First-principles data

Q: What does r2SCAN+rVV10 give for InSCl (R3m)?
A: The magnetic moment is 0.00 μB per atom.

Task: estimate the DFT-PBE result for BSe3Zr6 (P6322).
Answer: density 6.48 g/cm³, energy above competing phases 105 meV/atom, cohesive energy 6.03 eV/atom and states at Fermi level 0.82 per eV per atom

Q: What does hybrid DFT (HSE06) give for Y2BiO3Br3 (Pmmn)?
A: The calculated least direct gap is 4.65 eV.

Task: estimate the r2SCAN+rVV10 result for BrFMg (Cm).
Answer: density 3.45 g/cm³ and cohesive energy 3.93 eV/atom

Task: estimate the DFT (r2SCAN) result for Co8FeMn3Si4 (Pm-3m).
Answer: volume 10.9 Å³ per atom

Q: What does r2SCAN+rVV10 give for CoMnS2 (Pna21)?
A: The volume is 19.3 Å³ per atom.

Task: estimate the PBEsol+DMFT at 600 K result for CoI6Nb (Pc) (double counting: following, kelvin: 600).
Answer: magnetic ions' share of the states at the poorer edge of that gap 1 %

Task: estimate the r2SCAN linear response result for nickel selenide (P63/mmc).
Answer: magnon bandwidth by linear response 301 meV, Curie-Weiss temperature by linear response -787 K and magnon speed by linear response 132.8 km/s